defect chalcopyrite zinc indium selenide / HSE / n-type Fermi surface complexity factor N_v*K* from HSE06 0.9 / smallest principal electron effective mass (HSE06) 0.15 m_e / HSE06 electron effective mass along the heaviest direction 0.18 m_e / min[E_CB2(k) − E_CB1(k)] for k near the CBM (HSE06) 1.47 eV / assured n-type complexity factor calculated with the HSE06 hybrid functional 0.9 / assured HSE06 electron DOS effective mass 0.15 m_e
ZnSmAsO [P4/nmm, #129] / HSE (remark: without spin-orbit coupling) / n-type Fermi surface complexity factor N_v*K* from HSE06 4.4 / smallest principal electron effective mass (HSE06) 0.21 m_e / HSE06 electron effective mass along the heaviest direction 1.28 m_e / min[E_CB2(k) − E_CB1(k)] for k near the CBM (HSE06) 0.00 eV / assured n-type complexity factor calculated with the HSE06 hybrid functional 4.4 / assured HSE06 electron DOS effective mass 0.77 m_e
Os2Ge3 [P-4c2] / HSE / n-type Fermi surface complexity factor N_v*K* from HSE06 1.9 / smallest principal electron effective mass (HSE06) 1.51 m_e / HSE06 electron effective mass along the heaviest direction 1.89 m_e / min[E_CB2(k) − E_CB1(k)] for k near the CBM (HSE06) 0.13 eV / assured n-type complexity factor calculated with the HSE06 hybrid functional 1.7 / assured HSE06 electron DOS effective mass 1.76 m_e
weberite strontium pyroantimonate / HSE / n-type Fermi surface complexity factor N_v*K* from HSE06 1 / smallest principal electron effective mass (HSE06) 0.31 m_e / HSE06 electron effective mass along the heaviest direction 0.35 m_e / assured n-type complexity factor calculated with the HSE06 hybrid functional 1 / assured HSE06 electron DOS effective mass 0.33 m_e / min[E_CB2(k) − E_CB1(k)] for k near the CBM (HSE06) 3.28 eV